Simulation summary

PET-MAD-S 1.6 (machine-learned potential) predicts that MgCd<sub>2</sub>ZnSe<sub>4</sub> (Pm) has a lowest optical phonon frequency at Γ (imaginary shown as negative) of 37.87 cm⁻¹.